Calculated properties

HF + GeHF(GeH3)2 → GeF2(GeH3)2 + H2 (in water), undissociated molecules at 1 mol/L in pure water, no explicit solvent
functional: LC-ωPBE-D3(BJ)/SMD//B3LYP-D4
remark: checked against only a few measurements; the continuum hydrates HF too weakly
Gibbs energy of reaction at 25 °C: -40.5 kJ/mol

gaseous TaH2
functional: ωB97M(2)//PBE0-D3(BJ)
energy of the broken-symmetry doublet relative to the quartet: 24.2 kJ/mol

pristine Mo(110), MoO2Cl2 adsorbed on a full inhibitor layer of hexamethyldisilazane (bound by SiMe3(NHSiMe3) → SiC3H10N* + SiC3H9*; 1.3 per nm²), 1.54 nm² cell
functional: rev-vdW-DF2//r²SCAN+rVV10
remark: not checked against measurements; the adsorbed precursor is ionized, so this holds only at about one per cell
molecular adsorption energy (negative if bound): -0.52 eV

amorphous HfO2 with 6.7 OH per nm², HfCl4 adsorbed on a full inhibitor layer of hexanethiol (bound by HexSH + OH* → C6H13S* + H2O; 4.2 per nm²), 1.19 nm² cell, gas at 10 Pa
functional: transition-state theory on optB88-vdW//r²SCAN+rVV10
remark: not checked against measurements; one patch of a glass that a learned potential made; the adsorbed precursor has a lower state, perhaps behind a barrier; with estimated vibrations
log10 of the equilibrium fractional coverage by the intact molecule, ignoring reactions (250 °C): -8.0

amorphous InGaZnO4 of low density (5.24 g/cm³), In atom (neighbours O at 1.98, 2.06, 2.11 and 2.20 Å; nearest metal Ga at 3.34 Å; 4.55 Å from the defect) at an O vacancy (charge +1; the missing O was bonded to 2 Ga and 2 Zn; nearest metals Ga at 1.7 Å, Ga at 1.9 Å, Zn at 2.5 Å, Zn at 3.3 Å and Zn at 3.7 Å)
functional: HSE06 on r²SCAN geometries
remark: a learned potential made the glass; this form is never the stable one in HSE06
net s spin on the atom (in its PAW sphere): 0.003 electrons
net p spin on the atom (in its PAW sphere): 0.002 electrons
net d spin on the atom (in its PAW sphere): 0.000 electrons

cubic boron nitride, C at the B position (CB), charge +1, atom: N with 1 C at 1.51 Å and 3 B at 1.60 Å, 1.5 Å from the defect
functional: r²SCAN ΔSCF
remark: such values missed their lab check
core-level N 1s binding-energy shift (relative to the perfect crystal): 1.75 eV
initial-state part of the N 1s shift (relative to the perfect crystal): 1.93 eV
final-state (screening) part of the N 1s shift (relative to the perfect crystal): -0.18 eV

H⁺ + Sn + 2e⁻ channel in the electron ionization of gas-phase SnH
functional: ωB97M-V//ωB97X-D3(BJ)
remark: not checked against measurements; an atom's spin-orbit lowering may be too small
thermochemical threshold energy at 0 K: 16.00 eV

palladium (Fm-3m), N at an interstitial site (N(i)), most stable site without zero-point energy, N next to 4 Pd
functional: r2SCAN
remark: run without spin, though r2SCAN would give the crystal moments; rough, from a coarse k-mesh
relaxation volume: 11.7 Å³

ZrCl4 adsorbed on Si(111), with one H on each top Si atom, coverage 0.87 per nm², intact
functional: r²SCAN+rVV10
shortest bond from adsorbate Zr to surface H: 2.59 Å
largest change in Zr-Cl bond length on adsorption: 0.011 Å

shorted MIM capacitor with a wurtzite Al0.67Sc0.33N(0001) dielectric and Al(111) electrodes, 8 cation planes thick, ordered alloy with zigzag chains of the rarer cation, fcc Al strained to fit the film, abrupt single-domain model, with 1/3 N added for each outermost cation at its top interface, polarized toward the top interface
functional: PBEsol on r²SCAN+rVV10 geometries
remark: not checked against measurements; an electrode reconstructed; an electrode reconstructed in the reference capacitor
shift of the top interface's electron barrier from the stoichiometric interface's: -0.24 eV

the gas-phase reaction Hf(CH3O)3Cp + Si(NH2)4 → Hf(NHSi(NH2)3)(CH3O)2Cp + CH3OH, second reactant: a molecular model of an amino group; surface modeled: silicon nitride
functional: transition-state theory with Eckart tunneling on r²SCAN-D4//ωB97X-D3(BJ)
remark: not checked against measurements; another of the model's groups binds in the highest saddle, which may lie too low; overstated, as the saddle lies below the reactants
log10 of the rate constant in cm³ molecule⁻¹ s⁻¹ (100 °C, high-pressure limit): -17.2
log10 of the rate constant in cm³ molecule⁻¹ s⁻¹ (200 °C, high-pressure limit): -17.0
log10 of the rate constant in cm³ molecule⁻¹ s⁻¹ (300 °C, high-pressure limit): -16.9
log10 of the rate constant in cm³ molecule⁻¹ s⁻¹ (400 °C, high-pressure limit): -16.8

pristine W(110), bis(cyclopentadienyl)dimethylhafnium adsorbed on a full inhibitor layer of aniline (bound by aniline → C6H6N* + ½ H2; 2.0 per nm²), 1.48 nm² cell, gas at 10 Pa
functional: transition-state theory on optB88-vdW//r²SCAN+rVV10
remark: not checked against measurements; with estimated vibrations
log10 of the equilibrium fractional coverage by the intact molecule, ignoring reactions (250 °C): -4.9

pair of neutral Li and Ne atoms in vacuum, lowest electronic state found, head-on collision, by centre-of-mass energy
functional: scalar-relativistic ωB97M-V
remark: not checked against measurements
distance of closest approach (at 1 eV): 1.469 Å
distance of closest approach (at 3 eV): 1.230 Å
distance of closest approach (at 10 eV): 0.990 Å
distance of closest approach (at 30 eV): 0.775 Å
distance of closest approach (at 100 eV): 0.524 Å
distance of closest approach (at 300 eV): 0.3118 Å

vapor-phase ligand metathesis of WF6 with AlCl3 giving WClF5 and AlCl2F
functional: PBE0-D3(BJ)//ωB97X-D3(BJ)
remark: not checked against measurements; a lower saddle may exist
transition-state enthalpy at 298 K (relative to the separated reactants, singlet path, step 2 of 2): 38.9 kJ/mol

α-quartz SiO2(0001) with a geminal silanol density of 9.7 nm⁻², etch step (*O)SiF3 + H2S(g) → *OH + SiF3(SH)(g) (H2S breaking the last Si-O back bond; once the site has reacted with 1 HF), 1.44 nm² cell
functional: HSE06-D3(BJ)//r²SCAN+rVV10 with a CCSD(T) cluster correction
remark: not checked against measurements
adsorption energy before reaction (negative if bound): -0.44 eV
reaction energy (from the separated reactants to the separated products): 0.74 eV
reaction energy (from the separated reactants to the adsorbed products, before desorption): 0.36 eV
desorption energy of the gaseous product: 0.38 eV

Al2O3 on As-terminated GaAs(001), As atom (bonded to 2 Al at 2.42 to 2.47 Å and 2 Ga at 2.55 to 2.56 Å; 0.7 Å into the GaAs from the interface) in a stack
functional: PBEsol ΔSCF on HSE06 geometries
remark: atoms' shifts narrowly missed their lab check; one small model of the interface
core-level As 3d binding-energy shift (relative to the mean line inside the GaAs): 0.24 eV
initial-state part of the As 3d shift (relative to the mean line inside the GaAs): 0.01 eV
final-state (screening) part of the As 3d shift (relative to the mean line inside the GaAs): 0.23 eV